DFT results

Ti3P (P42/n), (100) surface; r2SCAN; E_vac − EF: 3.55 eV
ZnS(001) with a NiSi2 overlayer; r2SCAN; interface energy: 0.519 J m⁻²